DFT results

strontium molybdenum trioxide (SrMoO3) (I4/mcm); r²SCAN; density of states within about 0.4 eV of the Fermi level: 0.384 states/eV per atom
V5W3Pd4 (Imm2); r²SCAN+SOC (remark: doubtful: the average over energy may be far from the value at the Fermi level itself, and can even change the other way); density of states within about 0.4 eV of the Fermi level: 0.785 states/eV per atom
TaMoN2 (Pmm2), Pmm2-ordered, unlike-pair fraction 17%; LDA; density of states within about 0.4 eV of the Fermi level: 0.355 states/eV per atom
ordered ScHf3As0.5P1.5 (Amm2); r²SCAN; density of states within about 0.4 eV of the Fermi level: 0.598 states/eV per atom
ordered Hf0.6Ti0.4Se1.8Te0.2 (P3m1), -3% axial strain in the [11-20] direction; OFR2 (remark: doubtful: the average over energy may be far from the value at the Fermi level itself, and can even change the other way); density of states within about 0.4 eV of the Fermi level: 0.229 states/eV per atom
PtPdV6Si4 (Pm), -3% uniaxial strain along [010], other dimensions held; HSE; density of states within about 0.4 eV of the Fermi level: 0.413 states/eV per atom; energy relative to the unstrained cell: 12.55 meV/atom; uniaxial stress, positive in tension: -10.27 GPa
Hf6C2B (P-31c); r²SCAN; density of states within about 0.4 eV of the Fermi level: 0.649 states/eV per atom; energy relative to the P-31m order with 67% unlike pairs: 2.257 meV/atom
Cu4Cd3GeBi4 (P-43m); GGA-PBEsol; density of states within about 0.4 eV of the Fermi level: 0.347 states/eV per atom
Cu2BaNb2O7 (I4/mmm); TPSS; density of states within about 0.4 eV of the Fermi level: 0.614 states/eV per atom
Zr2MnCu (P4/mmm), P4/mmm-ordered, unlike-pair fraction 33%; GGA-PBEsol; density of states within about 0.4 eV of the Fermi level: 0.901 states/eV per atom
FeSnNi6 (P4/mmm); rSCAN; density of states within about 0.4 eV of the Fermi level: 0.612 states/eV per atom; spin polarisation near the Fermi level: -37.43 %; largest spin moment on one atom: 3.203 μB
TaMo3Ru10Co2 (I4/mmm), at p = 10 GPa; GGA-PBEsol; density of states within about 0.4 eV of the Fermi level: 0.942 states/eV per atom